## SiO₂ on (001)-oriented Si₀.₇₅Ge₀.₂₅ strained to match the silicon lattice, added F atom (bonded to 2 Si at 1.67 to 2.02 Å with an angle of 134°; 1.9 Å into the amorphous SiO2 from the interface) at an O vacancy with added F (charge +1; 1.8 Å into the amorphous SiO2 from the interface) in a stack
r2SCAN ΔSCF on HSE06 geometries results
remark: atoms' shifts narrowly missed their lab check; one small model of the interface; the alloy is an ordered stand-in
F 1s binding energy relative to the Si₀.₇₅Ge₀.₂₅ VBM, calibrated to one measured peak: 688.47 eV

## BF₂(a) → BF(a) + F(a) on the Rh(211) facet
rev-vdW-DF2 results
remark: this method missed its lab check
activation energy (Ea) relative to the adsorbed reactant state: 0.82 eV

## the reaction SiCl2I* → SiCl2* + I* on Si-terminated hexagonal MoSi2(10-11)
r2SCAN+rVV10//rev-vdW-DF2 results
remark: the same calculation in rev-vdW-DF2 missed its lab check; the surface itself rearranges
activation energy (Ea) relative to the adsorbed reactant state: 0.13 eV

## cubic Y₂O₃ in Ia3̄, #206, nitrogen dopant on an oxygen site, charge +2, spin 1/2, about C1 symmetry, nucleus: Y with 5 O at 2.17 to 2.28 Å and 1 N at 2.55 Å, 2.55 Å from the atom with the most spin, mean of 2 alike
HSE06 results
remark: the isotropic part lacks core polarization
isotropic HFCC of ⁸⁹Y: -13.9 MHz
A_dip(⁸⁹Y) (A∥ = A_iso + 2A_dip): -2.91 MHz

## monoclinic HfO₂, nitrogen dopant on an oxygen site complexed with a silicon dopant on a hafnium site, charge -1, on the O site with 4 Hf at 2.14 to 2.25 Å, atom: Si with 3 O at 1.66 to 1.70 Å and 1 N at 1.76 Å, part of the defect
PBEsol ΔSCF on r2SCAN geometries results
remark: such values missed their lab check; the frozen core may make Si's shifts 10 to 20% too large
Si 2p XPS chemical shift vs. Si on the Hf site (q = 0): -0.82 eV

## clean W(110), HfCl4 adsorbed on a full inhibitor layer of 1,3-dimethylimidazol-2-ylidene (bound by IMe → C5H7N2* + ½ H2; 3.4 per nm²), less one molecule per cell,, 1.48 nm² cell, gas at 10 Pa
transition-state theory on optB88-vdW//r2SCAN+rVV10 results
remark: not checked against measurements; a better pose may have been missed; with estimated vibrations
log₁₀ of the equilibrium fractional surface coverage of the undissociated molecule at 250 °C, reactions excluded: -6.0

## amorphous multicomponent oxide with In, Ga and Zn cations in a mole ratio of 1:1:2, O atom (bonded to 1 Ga and 2 Zn; 1.70 Å from the defect) at an O vacancy holding two H (charge +2; as one H on metal and a hydroxyl; the missing O was bonded to 1 In and 3 Zn; nearest metals Zn at 2.0 Å, Zn at 2.0 Å, In at 2.1 Å, Zn at 2.4 Å and Zn at 3.6 Å)
LAK on r2SCAN geometries results
remark: such values missed their lab check; a learned potential made the glass
oxygen-17 quadrupolar coupling C_Q: -4.65 MHz

## polar orthorhombic (Pca21) Hf0.5Zr0.5O2 with Er on 6.25% of the cation sites and compensating vacancies on 1.56% of the O sites, (111) film at 0% biaxial strain, one quasi-random Hf15Zr15Er2O63 cell, single domain, axis 1 the long one and 3 along the polarization as counted from fluorite
LDA results
remark: not checked against measurements
stiffness coefficient C11: 396 GPa
stiffness coefficient C22: 392 GPa
stiffness coefficient C33: 383 GPa
stiffness coefficient C23: 135 GPa
stiffness coefficient C13: 133 GPa
stiffness coefficient C12: 167 GPa

## β-Si3N4(0001) with 6.0 Si-H and 6.0 NH per nm², band of the bend of SiH bonded to three N (mixed with the antisymmetric Si-N stretch of NH bonded to two Si; the higher in wavenumber of 2 such; 3 modes per cell), 1.5 nm² cell
PBEsol results
remark: such values missed their lab check in r2SCAN+rVV10; less sure, as it couples to atoms that were held
ω_harm (intensity-weighted mean): 895 1/cm

## gaseous Pt(CO)3(NH3), name: amminetricarbonylplatinum
binary-encounter-Bethe (BEB) theory on Hartree-Fock orbitals with an ωB97M-V threshold results
remark: not checked against measurements; Hartree-Fock's electronic state may differ from DFT's
total ionisation cross section σ_ion for 10 eV electrons: 0.539 Å²
total ionisation cross section σ_ion for 12 eV electrons: 1.36 Å²
total ionisation cross section σ_ion for 15 eV electrons: 2.79 Å²
total ionisation cross section σ_ion for 20 eV electrons: 5.44 Å²
total ionisation cross section σ_ion for 30 eV electrons: 10.6 Å²
total ionisation cross section σ_ion for 50 eV electrons: 15.4 Å²

## the reaction CH2NCH2* → CH2NCH* + H* on Mo/N-terminated β-Mo2N(001)
optB88-vdW//rev-vdW-DF2 results
remark: the same calculation in rev-vdW-DF2 missed its lab check; the program warned about an electronic state
activation energy (Ea) relative to the adsorbed reactant state: 0.47 eV

## lone Ru ad-atom on Au(100)
PBEsol results
remark: the same calculation in r2SCAN+rVV10 missed its lab check on metal adatoms; the adatom is metastable, as it's lower once it enters or rearranges the surface
adsorption energy referenced to the isolated gas-phase atom (negative if bound): -4.602 eV

## 4H-SiC, hydrogen dopant on a carbon site, on the 2a site with 4 Si neighbours at a mean 1.89 Å
DD-RSH-CAM results
nearest-neighbor H-Si distance (charge state +3): 1.97 Å
off-centre displacement of the H atom at charge +3: 0.24 Å
nearest-neighbor H-Si distance (charge state +1): 1.64 Å
off-centre displacement of the H atom at charge +1: 1.03 Å
nearest-neighbor H-Si distance (charge state 0): 1.62 Å
off-centre displacement of the H atom at charge 0: 0.93 Å

## clean Mo(110), MoCl5 adsorbed on a full inhibitor layer of diethyl sulfide (bound by Et2S → C2H5S* + C2H5*; 2.6 per nm²), 1.54 nm² cell
r2SCAN+rVV10 results
remark: the inhibitors move aside, over an unknown barrier
minimum interatomic distance between Cl of the adsorbed molecule and Mo of the substrate surface: 2.49 Å
shortest Mo–Mo distance between the molecule and the surface: 2.60 Å
precursor Mo height above the top non-hydrogen atom of the undisturbed layer: -2.2 Å
net QTAIM (Bader) charge of the adsorbed species: -2.00 e

## product complex of the gas-phase abstraction Pt(CH3)2(cod) + OH → Pt(CH2)(CH3)(cod) + H2O, doublet; cod: 1,5-cyclooctadiene
r2SCAN-D4//ωB97X-D3(BJ) results
remark: not checked against measurements
enthalpy relative to the separated reactants at 298 K: -119.7 kJ mol⁻¹

## bare TiN(100), reaction [C4H7O]* + Ru(EtCp)2 → EtCp* + [C4H7O]Ru(EtCp)* (Ru(EtCp)2 = bis(ethylcyclopentadienyl)ruthenium) at a full inhibitor layer of butanal (bound by butanal → C4H7O* + ½ H2; 5.6 per nm²), 1.78 nm² cell, gas at 10 Pa
transition-state theory on r2SCAN+rVV10 results
remark: not checked against measurements; a structure isn't fully relaxed; from a constrained structure, not a true saddle; the final products' energy is unknown; with estimated vibrations
log10 of the net rate per site in s⁻¹ at 150 °C, ignoring competing reactions: -82.0
log10 of the net rate per site in s⁻¹ at 250 °C, ignoring competing reactions: -66.5
log10 of the net rate per site in s⁻¹ at 350 °C, ignoring competing reactions: -56.0

## HCl* + * → Cl* + H* on Al-terminated Al₃Ta(110), with * a surface site
harmonic transition-state theory on r2SCAN+rVV10//rev-vdW-DF2 results
remark: the same calculation in rev-vdW-DF2 missed its lab check on barriers; a lower minimum than the products' lies just after the saddle
log10 of the reverse reaction rate per site in s⁻¹ at unit coverages and 300 °C: 1.1

## amorphous multicomponent oxide with In, Ga and Zn cations in a mole ratio of 3:1:2, In atom (bonded to 5 O at 2.10 to 2.20 Å), defect-free, quenched sample 4
HSE06 on r2SCAN geometries results
remark: such values missed their lab check, which had only other elements; a learned potential made the glass; the sign means little, as η is near 1
¹¹⁵In quadrupole coupling C_Q (eQV_zz/h): -157 MHz

## a shorted capacitor of wurtzite Al0.67Sc0.33N (0001) between Mo(110) electrodes, 8 cation planes thick, ordered alloy with zigzag chains of the rarer cation, bcc Mo strained to fit the film, abrupt single-domain model, with 2/3 N added for each outermost cation at its top interface, polarized toward the top interface
PBEsol with a finer k-mesh on r2SCAN+rVV10 geometries results
remark: the same calculation in HSE06 missed its lab check
electron barrier height for polarization directed away from the interface: 0.83 eV
electron barrier Φe at the interface with positive bound polarization charge: 1.35 eV
p-type Schottky barrier with polarisation pointing away from the interface: 2.04 eV
EF − EV at the interface that the polarisation points towards: 1.52 eV

## a Ga dangling bond (backed by three N) near the interface of SiO2 on GaN(1-100), 0.7 Å into the GaN from interface 1, total charge 0, reaction: Ga• + H2 → Ga-H + H
r2SCAN+rVV10 results
remark: one path at one site in one model; not checked against measurements
ΔEIS vs. DB⁰ + H₂(g): 0.29 eV
E(separated products) − E(separated reactants): 1.27 eV

## the reaction CHOH* → CH* + OH* on Ru(10-15)
rev-vdW-DF2 results
remark: not checked against measurements
reaction energy relative to isolated adsorbed species, without coadsorbate interactions: -1.47 eV

## a C dangling bond (backed by three C, a C on a Si site of the top layer) near the interface of SiO2 on the polar faces of 4H-SiC (model 4), 0.9 Å into the 4H-SiC from interface 1, the Si face, (0001), of 4H-SiC against SiO2, total charge 0, reaction: C• + H2S → C-SH + H
HSE06 results
remark: one path at one site in one model; the released atom ends up bonded, not free; not checked against measurements
forward activation energy: 1.02 eV
ETS − EFS: 2.32 eV
ΔE = E_final − E_initial: -1.30 eV

## GaSb in F4̄3m, #216, Ga-site C at the (111) ISF, charge +1
HSE06 on r2SCAN geometries results
remark: not checked against measurements
dopant segregation energy at the site closest to the fault plane, taken from the side of the polar fault with the lower dopant energy, negative values meaning segregation is favored: 0.001 eV
minimum segregation energy over sites near the planar fault, for the side of the polar fault on which the defect has the lower energy, negative if bound to the fault: -0.009 eV

## a 2-atom Ag cluster on bare GaAs(110), lowest form found, unreacted with the surface
HSE06+D3(BJ)//r2SCAN+rVV10 results
remark: the same calculation in r2SCAN+rVV10 missed its lab check
Eb/n relative to isolated adatoms (positive = attractive): 0.51 eV
detachment energy of one atom to an isolated adatom: 1.02 eV
binding energy per atom relative to free atoms (positive = bound): 2.26 eV

## single Rh adatom on freestanding graphene with a divacancy passivated by 4 H atoms, one per edge atom
r2SCAN+rVV10 results
remark: not checked against measurements; leaving the opening costs more
out-of-plane migration barrier through the layer, starting at the deepest site: 0.95 eV

## Si dangling bond (back-bonded to two Ge and one Si) near the HfO₂/SiO₂/Si₀.₇₅Ge₀.₂₅(001) interface with Si₀.₇₅Ge₀.₂₅ strained to Si, 0.6 Å into the Si0.75Ge0.25 from interface 4, the lower (001) face of Si0.75Ge0.25 against SiO2, total charge 0, reaction: Si-F + H2O → Si-OH + HF
r2SCAN+rVV10 results
remark: one path at one site in one model; not checked against measurements
initial-state energy relative to the isolated neutral passivated site and gas-phase H₂O: 0.01 eV
transition-state energy ETS referenced to the isolated neutral passivated dangling bond and H₂O(g): 1.60 eV
energy of the final state with respect to the neutral passivated site alone and a free H₂O molecule: 0.27 eV

## heavily doped SiGe (F-43m) with 3.7% substitution of Ge by In ([In] = 8.7×10²⁰ cm⁻³), ordered alloy, periodic array of neutral dopants, at the undoped r2SCAN lattice, no spin-orbit coupling
TASK on r2SCAN geometries results
remark: the same calculation in HSE06 missed its lab check
computed host band gap change from the same number of free holes alone (jellium countercharge, no dopant atoms): 0.021 eV
optical effective mass for the same hole doping modelled by a uniform neutralising background instead of dopants: 0.302 m₀
unscreened plasma energy of the undoped host at the same hole concentration with a jellium background: 1.99 eV

## gas-phase ligand-exchange reaction AlH(CH₃)₂ + SiH₂Cl₂ → AlH₂(CH₃) + SiHCl₂CH₃
ωB97M-V//ωB97X-D3(BJ) results
remark: not checked against measurements
activation enthalpy at 298 K relative to the separated reactants on the singlet surface: 66.6 kJ mol⁻¹

## one Re adatom on free-standing monolayer h-BN with a four-atom hole (one N and its three neighbours) whose 6 rim atoms are replaced by O, at the transition state for passing through
r2SCAN+rVV10 results
sheet deformation energy: 0.27 eV

## elementary step CH₂CNH* → CH₂CN* + H* on the Ni-terminated (100) surface of δ-Ni₂Si (axes b < a < c)
harmonic transition-state theory on rev-vdW-DF2 results
remark: this method missed its lab check on barriers
base-10 logarithm of the forward reaction rate constant in s⁻¹ at 200 °C: 3.5
base-10 logarithm of the forward reaction rate constant in s⁻¹ at 300 °C: 5.4
base-10 logarithm of the forward reaction rate constant in s⁻¹ at 400 °C: 6.7
log10 of the reverse reaction rate per site in s⁻¹ at unit coverages and 300 °C: 4.1
reactive sticking coefficient at 300 °C (log10): 0.0

## pristine monoclinic ZrO₂(1̄11), O atom (bonded to Mo, and to Zr of the surface) of intact adsorbed MoO2Cl2, coverage 0.75 per nm²
r2SCAN+rVV10 results
remark: at best metastable, as a reacted form is lower
oxygen–molybdenum bond length: 1.77 Å
O(adsorbate)-Zr(surface) bond distance: 2.15 Å
height h above the top non-H atom of the adsorbate-free slab: 0.7 Å

## rock salt Ga0.75Sc0.25N with Y on 16.7% of the cation sites, stress-free, one quasi-random Ga28Sc12Y8N48 cell
LDA results
remark: the same calculation in r2SCAN+rVV10 missed its lab check
energy relative to the wurtzite phase: 246.3 meV per formula unit